Relaxed structures from a DFT study of S on Te's site at the perfect screw dislocation in ZnTe (F-43m)

They can include metastable forms and reference structures, such as a clean host or a free molecule. Learned potentials proposed many of the starting structures, and made any amorphous part.

The defect in the dipole's cell (STe287Zn288), relaxed in r2SCAN:
576
Lattice="22.9788 -21.1906 2.1604 22.2197 21.1906 -2.162 0 0 17.2967" pbc="T T T"
Zn 32.456 11.048 -1.031
Te 14.894 10.096 -0.865
Te 29.936 10.219 -0.797
Zn 14.912 7.445 -0.747
Zn 17.389 10.994 -0.698
Te 17.377 13.645 -0.708
Zn 27.397 14.601 -0.668
Te 19.934 6.586 -0.555
Te 27.442 6.68 -0.578
Te 22.414 10.146 -0.596
Zn 24.906 11.054 -0.625
Te 24.901 13.703 -0.579
Zn 19.874 14.525 -0.575
Zn 22.421 7.499 -0.521
Zn 19.961 3.938 -0.364
Zn 27.451 4.042 -0.395
Te 19.853 17.169 -0.433
Zn 22.331 18.086 -0.389
Te 24.986 3.109 -0.298
Te 22.217 20.728 -0.122
Te 22.633 -0.462 0.067
Zn 17.659 0.38 0.064
Zn 25.09 0.474 0.053
Te 15.215 -0.552 0.154
Te 30.094 -0.403 0.154
Zn 22.72 -3.105 0.348
Te 6.108 3.155 0.339
Te 27.766 -3.932 0.462
Zn 38.759 3.867 0.471
Zn 15.238 -3.169 0.56
Zn 30.28 -3.076 0.581
Zn 8.559 4.102 0.642
Te 36.305 2.895 0.69
Te 8.598 6.724 0.768
Te 32.828 -7.488 0.878
Zn 12.752 -6.668 0.96
Te 12.748 -4.037 0.967
Zn 33.737 7.496 0.984
Te 11.119 10.148 1.035
Zn 11.13 7.499 1.136
Te 33.723 10.145 1.088
Te 10.23 -7.492 1.245
Zn 35.349 -6.666 1.166
Te 35.35 -4.037 1.159
Te 31.204 6.722 1.35
Zn 13.635 10.986 1.266
Te 13.693 2.95 1.418
Zn 28.671 11.095 1.39
Zn 7.666 -3.083 1.543
Zn 31.168 4.1 1.474
Te 16.167 6.541 1.455
Te 18.65 10.108 1.483
Te 26.175 10.195 1.528
Te 28.673 13.742 1.465
Zn 16.127 14.495 1.46
Zn 37.844 -3.168 1.56
Zn 16.179 3.877 1.645
Zn 18.658 7.455 1.579
Zn 26.175 7.549 1.586
Zn 21.145 11.008 1.56
Te 21.138 13.656 1.585
Zn 23.628 14.565 1.597
Te 5.153 -3.937 1.66
Te 23.69 6.634 1.654
Te 23.601 17.214 1.748
Te 21.243 3.064 1.836
Te 28.719 3.154 1.78
Zn 23.716 3.99 1.839
Te 37.819 -0.551 1.909
Te 7.422 -0.413 1.968
Zn 40.264 0.372 2.048
Zn 2.458 0.47 2.062
Te 26.354 -0.423 2.249
Zn 13.824 0.319 2.213
Zn 21.373 0.428 2.197
Zn 28.797 0.537 2.248
Te 18.919 -0.507 2.251
Te 21.606 -18.137 2.446
Zn 24.08 -17.208 2.44
Zn 9.686 0.695 2.445
Te 23.991 -3.978 2.534
Zn 18.976 -3.149 2.541
Zn 4.838 4.04 2.514
Te 24.062 -14.563 2.628
Zn 26.477 -3.069 2.581
Te 40.082 3.001 2.566
Zn 19.038 -13.754 2.699
Zn 26.546 -13.645 2.695
Zn 21.527 -10.19 2.721
Te 21.526 -7.54 2.695
Zn 24.014 -6.628 2.685
Te 16.501 -4.062 2.713
Te 16.547 -14.661 2.828
Te 19.037 -11.102 2.793
Te 26.551 -10.999 2.755
Te 29.052 -7.449 2.82
Zn 16.512 -6.7 2.823
Te 31.578 -3.921 2.818
Te 9.871 3.256 2.835
Zn 29.046 -10.096 2.891
Zn 35.064 3.919 2.95
Zn 14.019 -10.208 3.02
Zn 31.566 -6.579 2.994
Te 34.244 -0.495 2.987
Te 14.012 -7.566 3.087
Te 35.002 6.574 3.085
Zn 11.506 -3.089 3.161
Zn 34.105 -3.087 3.285
Zn 32.456 11.05 3.295
Te 36.606 -7.563 3.362
Te 11.648 -0.497 3.435
Te 12.397 6.584 3.355
Zn 8.967 -6.578 3.455
Zn 12.445 3.931 3.467
Zn 29.928 7.584 3.537
Te 14.894 10.091 3.461
Te 29.936 10.222 3.527
Te 8.976 -3.919 3.632
Te 32.482 3.259 3.605
Zn 14.911 7.441 3.578
Zn 17.394 10.975 3.634
Te 17.388 13.62 3.635
Te 39.093 -4.058 3.733
Te 27.442 6.68 3.745
Te 22.413 10.147 3.727
Zn 24.905 11.056 3.699
Te 24.898 13.705 3.745
Zn 27.395 14.601 3.656
Te 19.932 6.59 3.768
Zn 22.42 7.499 3.803
Zn 19.877 14.522 3.752
Zn 3.868 -3.07 3.863
Zn 41.57 -3.149 3.903
Te 17.486 3.008 3.872
Zn 27.448 4.042 3.926
Te 19.855 17.167 3.893
Zn 22.332 18.084 3.937
Zn 32.288 0.701 3.985
Te 24.984 3.109 4.025
Zn 19.96 3.941 3.96
Te 41.507 -0.509 4.192
Te 3.723 -0.424 4.187
Zn 36.413 0.332 4.211
Zn 43.961 0.424 4.245
Zn 6.162 0.54 4.186
Te 22.239 20.727 4.218
Te 22.632 -0.462 4.388
Zn 17.66 0.38 4.388
Zn 25.089 0.473 4.372
Te 15.216 -0.551 4.479
Te 30.033 -0.413 4.479
Te 25.351 -18.085 4.577
Zn 20.333 -17.259 4.647
Te 20.241 -4.025 4.715
Zn 22.719 -3.106 4.671
Te 6.108 3.156 4.662
Te 20.313 -14.611 4.838
Zn 22.798 -13.696 4.804
Te 27.757 -3.936 4.787
Zn 38.784 3.873 4.792
Te 27.814 -14.511 4.859
Te 22.795 -11.048 4.88
Zn 25.285 -10.137 4.909
Te 25.283 -7.488 4.864
Zn 20.262 -6.671 4.855
Zn 15.238 -3.168 4.884
Zn 30.269 -3.082 4.905
Zn 15.294 -13.754 5.027
Zn 17.778 -10.223 4.972
Te 17.774 -7.578 4.973
Zn 27.778 -6.589 4.953
Te 36.296 2.953 5.018
Zn 8.559 4.102 4.966
Zn 30.301 -13.606 5.065
Te 15.277 -11.105 5.148
Te 30.312 -10.968 5.078
Te 8.598 6.725 5.092
Te 32.827 -7.488 5.202
Zn 32.831 -10.137 5.313
Zn 12.753 -6.667 5.284
Te 12.748 -4.036 5.291
Zn 33.738 7.491 5.307
Te 11.12 10.149 5.358
Te 33.724 10.142 5.412
Zn 35.348 -6.659 5.488
Te 35.343 -4.028 5.482
Zn 11.131 7.5 5.46
Te 10.231 -7.49 5.57
Zn 13.635 10.989 5.589
Te 13.693 2.95 5.744
Te 31.203 6.725 5.674
Zn 28.671 11.094 5.716
Zn 31.163 4.104 5.794
Te 16.167 6.539 5.781
Te 18.652 10.104 5.818
Te 28.673 13.742 5.788
Zn 16.128 14.497 5.787
Zn 37.833 -3.16 5.887
Zn 7.664 -3.083 5.868
Zn 18.659 7.451 5.908
Zn 26.175 7.549 5.91
Te 26.175 10.194 5.851
Zn 21.146 11.006 5.886
Te 21.139 13.655 5.914
Zn 23.628 14.564 5.924
Te 5.15 -3.936 5.985
Zn 16.179 3.876 5.971
Te 23.691 6.634 5.977
Te 28.714 3.158 6.104
Te 23.599 17.213 6.078
Te 21.243 3.063 6.159
Zn 23.716 3.989 6.164
Te 37.799 -0.545 6.283
Te 7.415 -0.412 6.295
Zn 40.245 0.379 6.378
Zn 2.474 0.473 6.393
Zn 13.823 0.319 6.538
Zn 21.375 0.427 6.52
Te 18.919 -0.507 6.575
Te 26.336 -0.425 6.577
Zn 28.77 0.545 6.578
Te 21.618 -18.131 6.77
Zn 24.089 -17.203 6.766
Zn 9.68 0.695 6.773
Zn 4.842 4.043 6.839
Te 23.988 -3.979 6.86
Zn 18.976 -3.149 6.865
Zn 26.473 -3.07 6.908
Te 40.085 3.005 6.894
Te 24.067 -14.558 6.953
Zn 19.041 -13.747 7.024
Zn 26.551 -13.642 7.02
Zn 21.528 -10.187 7.047
Te 21.525 -7.538 7.021
Zn 24.014 -6.628 7.011
Te 16.501 -4.062 7.037
Te 16.549 -14.655 7.15
Te 19.038 -11.096 7.118
Te 26.553 -10.996 7.08
Te 29.053 -7.448 7.144
Zn 16.512 -6.701 7.147
Te 31.576 -3.918 7.142
Zn 29.048 -10.094 7.216
Te 9.869 3.256 7.16
Zn 14.019 -10.208 7.344
Zn 31.566 -6.576 7.317
Zn 35.05 3.925 7.302
Te 14.012 -7.566 7.411
Te 34.258 -0.497 7.377
Te 35.003 6.577 7.415
Zn 11.506 -3.089 7.486
Zn 34.104 -3.089 7.62
Zn 32.459 11.043 7.622
Te 36.608 -7.56 7.684
Te 12.397 6.586 7.679
Zn 8.968 -6.58 7.78
Te 11.645 -0.496 7.758
Zn 12.444 3.933 7.792
Te 14.895 10.094 7.785
Te 32.473 3.259 7.926
Zn 14.912 7.444 7.903
Zn 29.93 7.583 7.866
Te 29.937 10.221 7.853
Te 8.976 -3.921 7.955
Zn 17.391 10.987 7.963
Zn 24.906 11.054 8.023
Te 17.381 13.635 7.971
Zn 27.397 14.6 7.98
Te 39.095 -4.055 8.058
Te 19.934 6.585 8.094
Te 27.443 6.682 8.071
Zn 22.422 7.497 8.128
Te 22.415 10.145 8.052
Te 24.902 13.702 8.068
Zn 19.875 14.523 8.079
Zn 3.865 -3.07 8.19
Zn 41.57 -3.148 8.229
Te 17.487 3.006 8.197
Te 19.85 17.168 8.221
Zn 32.28 0.704 8.32
Zn 19.962 3.936 8.285
Zn 27.448 4.044 8.255
Zn 22.326 18.087 8.265
Te 24.984 3.109 8.351
Te 41.508 -0.507 8.515
Te 3.719 -0.424 8.525
Zn 6.158 0.541 8.517
Zn 36.427 0.311 8.611
Zn 43.962 0.425 8.573
Te 22.209 20.728 8.563
Te 22.628 -0.462 8.716
Zn 17.66 0.379 8.713
Zn 25.084 0.474 8.704
Te 15.215 -0.552 8.803
Te 30.023 -0.411 8.797
Te 25.357 -18.082 8.904
Zn 20.339 -17.257 8.969
Te 20.24 -4.025 9.04
Zn 22.718 -3.106 8.997
Te 6.107 3.157 8.989
Zn 22.8 -13.693 9.128
Te 27.757 -3.935 9.112
Zn 38.783 3.873 9.122
Te 20.315 -14.609 9.162
Te 27.818 -14.508 9.184
Te 22.796 -11.046 9.204
Zn 25.286 -10.135 9.234
Te 25.284 -7.487 9.189
Zn 20.261 -6.671 9.18
Zn 15.238 -3.17 9.209
Zn 30.27 -3.079 9.23
Zn 17.777 -10.222 9.298
Te 17.773 -7.576 9.298
Zn 27.78 -6.588 9.278
Zn 8.558 4.104 9.292
Zn 15.296 -13.754 9.353
Zn 30.304 -13.603 9.39
Te 30.314 -10.966 9.403
Te 36.299 2.943 9.353
Te 8.599 6.727 9.418
Te 15.278 -11.105 9.473
Te 32.83 -7.484 9.525
Zn 32.833 -10.134 9.637
Zn 12.753 -6.669 9.609
Te 12.748 -4.037 9.616
Zn 33.745 7.479 9.645
Te 33.726 10.133 9.741
Te 11.121 10.154 9.683
Zn 35.352 -6.659 9.811
Te 35.353 -4.031 9.809
Zn 11.131 7.503 9.785
Te 10.231 -7.495 9.895
Zn 13.638 10.991 9.914
Te 31.206 6.721 10.003
Zn 28.672 11.093 10.041
Te 13.693 2.95 10.067
Zn 31.168 4.099 10.125
Te 16.167 6.54 10.104
Te 18.654 10.102 10.138
Te 28.674 13.741 10.113
Zn 16.12 14.523 10.127
Zn 37.847 -3.166 10.219
Zn 7.666 -3.083 10.191
Zn 18.66 7.45 10.23
Zn 26.176 7.548 10.236
Te 26.175 10.194 10.176
Zn 21.147 11.006 10.209
Te 21.142 13.654 10.236
Zn 23.631 14.562 10.246
Te 5.153 -3.937 10.308
Zn 16.179 3.877 10.294
Te 23.691 6.633 10.303
Te 28.717 3.158 10.431
Te 23.603 17.211 10.398
Te 21.245 3.062 10.486
Zn 23.717 3.989 10.491
Te 7.422 -0.413 10.617
Te 37.823 -0.559 10.672
Zn 40.26 0.37 10.706
Zn 2.451 0.471 10.727
Zn 21.375 0.427 10.849
Te 18.919 -0.508 10.901
Te 26.341 -0.423 10.905
Zn 13.824 0.319 10.862
Zn 28.778 0.544 10.907
Te 21.62 -18.13 11.094
Zn 24.091 -17.201 11.09
Zn 9.685 0.696 11.094
Te 23.989 -3.978 11.184
Zn 18.976 -3.15 11.191
Zn 26.475 -3.069 11.233
Te 40.086 3 11.219
Zn 4.838 4.044 11.165
Te 24.069 -14.557 11.277
Zn 19.041 -13.747 11.349
Zn 26.553 -13.639 11.345
Te 21.525 -7.538 11.345
Zn 24.014 -6.627 11.335
Te 19.038 -11.097 11.443
Te 26.557 -10.993 11.404
Zn 21.528 -10.187 11.371
Te 16.5 -4.063 11.363
Te 16.55 -14.657 11.475
Zn 29.052 -10.09 11.541
Te 29.06 -7.442 11.469
Zn 16.511 -6.702 11.473
Te 31.588 -3.908 11.463
Te 9.871 3.257 11.483
Zn 31.575 -6.566 11.641
Zn 35.061 3.875 11.645
Zn 14.019 -10.211 11.67
Te 14.012 -7.569 11.736
Te 34.344 -0.491 11.741
Te 35.008 6.543 11.748
Zn 11.507 -3.089 11.809
Zn 34.118 -3.078 11.94
Zn 32.457 11.047 11.944
Te 36.611 -7.557 12.008
Te 12.397 6.586 12.003
Zn 8.969 -6.58 12.103
Te 11.647 -0.497 12.083
Zn 12.445 3.933 12.115
Te 14.896 10.093 12.108
Zn 14.912 7.443 12.226
Zn 29.931 7.58 12.191
Te 29.937 10.219 12.178
Te 8.977 -3.921 12.279
Te 32.48 3.235 12.251
Zn 17.394 10.979 12.283
Zn 24.906 11.054 12.347
Te 17.39 13.627 12.284
Zn 27.397 14.6 12.304
Te 39.075 -4.021 12.42
Te 19.934 6.586 12.418
Te 27.443 6.68 12.397
Te 22.415 10.145 12.376
Te 24.902 13.703 12.393
Zn 19.881 14.525 12.4
Zn 3.868 -3.071 12.512
Te 17.486 3.007 12.521
Zn 22.421 7.498 12.452
Te 19.853 17.168 12.54
Zn 41.558 -3.148 12.55
Zn 19.961 3.938 12.61
Zn 27.451 4.041 12.582
Zn 22.33 18.079 12.585
Zn 32.323 0.669 12.651
Te 24.987 3.108 12.677
Te 3.726 -0.426 12.841
Zn 6.164 0.541 12.836
Te 41.444 -0.516 12.882
Zn 43.91 0.418 12.923
Te 22.231 20.722 12.866
Te 22.634 -0.462 13.043
Zn 17.659 0.38 13.037
Zn 25.092 0.474 13.034
Te 15.215 -0.552 13.127
Te 30.044 -0.413 13.121
Zn 36.519 0.236 13.079
Te 25.351 -18.083 13.231
Zn 20.336 -17.257 13.292
Zn 22.719 -3.106 13.322
Te 6.109 3.157 13.312
Te 20.241 -4.026 13.365
Te 27.761 -3.936 13.435
Zn 38.782 3.87 13.448
Te 20.315 -14.611 13.486
Te 27.818 -14.507 13.509
Zn 22.8 -13.695 13.451
Te 22.796 -11.047 13.528
Te 25.285 -7.487 13.512
Zn 20.261 -6.672 13.505
Zn 15.238 -3.169 13.533
Zn 17.776 -10.226 13.624
Zn 25.286 -10.136 13.557
Te 17.773 -7.58 13.623
Zn 27.78 -6.588 13.6
Zn 30.274 -3.08 13.551
Zn 8.559 4.105 13.615
Zn 15.292 -13.762 13.679
Zn 30.305 -13.598 13.715
Te 30.321 -10.958 13.727
Te 36.318 2.899 13.705
Te 8.599 6.728 13.741
Te 15.276 -11.111 13.798
Te 32.849 -7.464 13.85
Zn 12.752 -6.668 13.933
Te 12.748 -4.037 13.94
Zn 32.84 -10.119 13.96
Zn 33.741 7.485 13.955
Te 11.122 10.155 14.005
Zn 35.378 -6.633 14.137
Te 35.393 -3.994 14.126
Zn 11.132 7.504 14.107
Te 33.723 10.137 14.06
Te 10.231 -7.493 14.218
Zn 13.638 10.992 14.236
Te 31.208 6.712 14.324
Te 13.693 2.95 14.391
Zn 31.177 4.088 14.447
Te 16.167 6.54 14.428
Zn 28.671 11.094 14.364
Te 28.674 13.741 14.437
Zn 16.116 14.54 14.411
Zn 7.666 -3.083 14.515
Te 18.654 10.102 14.462
Te 26.175 10.195 14.501
Zn 21.147 11.006 14.533
Te 5.153 -3.937 14.632
Zn 37.837 -2.94 14.551
Zn 16.179 3.877 14.618
Te 23.69 6.634 14.626
Zn 18.659 7.45 14.555
Zn 26.175 7.549 14.559
Te 21.142 13.655 14.56
Zn 23.631 14.562 14.571
Te 23.603 17.21 14.722
Te 21.244 3.063 14.809
Te 28.724 3.153 14.756
Zn 23.716 3.99 14.814
S 37.814 -0.572 14.908
Te 7.422 -0.413 14.94
Zn 40.015 0.28 15.028
Zn 2.468 0.471 15.041
Te 18.919 -0.507 15.225
Te 26.36 -0.421 15.232
Zn 13.824 0.319 15.186
Zn 21.373 0.427 15.172
Zn 28.805 0.539 15.241
Te 21.604 -18.137 15.422
Zn 24.079 -17.208 15.417
Zn 9.685 0.696 15.417
Te 23.992 -3.977 15.508
Zn 18.976 -3.15 15.514
Te 40.036 2.94 15.547
Zn 4.839 4.041 15.487
Te 24.063 -14.563 15.602
Zn 26.479 -3.068 15.557
Zn 19.041 -13.754 15.675
Zn 26.547 -13.643 15.669
Te 26.554 -10.997 15.728
Zn 21.528 -10.189 15.696
Te 21.526 -7.54 15.669
Zn 24.015 -6.627 15.659
Te 16.5 -4.063 15.686
Te 16.549 -14.662 15.801
Te 19.038 -11.102 15.768
Te 29.058 -7.446 15.791
Zn 16.511 -6.702 15.796
Te 31.588 -3.915 15.788
Te 9.871 3.257 15.807
Zn 29.049 -10.093 15.864
Te 34.314 -0.516 15.932
Zn 14.018 -10.211 15.992
Zn 31.572 -6.573 15.964
Zn 35.069 3.928 15.968
Te 14.011 -7.568 16.059
Zn 11.507 -3.088 16.133
Te 35.006 6.578 16.064
Te 36.61 -7.554 16.333
Zn 34.121 -3.104 16.252
Te 12.397 6.587 16.326
Zn 8.968 -6.578 16.427
Te 11.647 -0.496 16.407
Zn 12.445 3.934 16.439
Zn 29.93 7.581 16.509
Te 8.977 -3.92 16.603
Te 32.492 3.252 16.585
Te 39.08 -3.998 16.672
Zn 3.869 -3.072 16.835
Te 17.486 3.007 16.845
Zn 41.571 -3.143 16.878
Zn 36.562 0.213 17.027
Zn 32.384 0.691 16.989
Te 41.458 -0.506 17.126
Te 3.726 -0.426 17.164
Zn 43.925 0.421 17.198
Zn 6.164 0.54 17.16
Te 25.353 -18.085 17.553
Zn 20.298 -17.302 17.619
Te 20.242 -4.025 17.688
Te 20.297 -14.643 17.81
Te 27.815 -14.511 17.832
Zn 22.783 -13.712 17.775
Te 25.285 -7.49 17.835
Zn 20.262 -6.671 17.828
Te 22.79 -11.059 17.852
Zn 17.778 -10.222 17.946
Zn 25.281 -10.141 17.881
Te 17.774 -7.577 17.946
Zn 27.781 -6.587 17.924
Zn 15.298 -13.753 18.004
Zn 30.301 -13.606 18.038
Te 15.278 -11.104 18.121
Te 30.312 -10.968 18.051
Zn 32.831 -10.138 18.286
